Computed values

formula; space group; theory; volume [Å³/atom]
CoNb6Ru; Pm-3, cubic; r²SCAN; 17
As2BaNa3PSr2; Amm2, orthorhombic; r2SCAN+rVV10; 27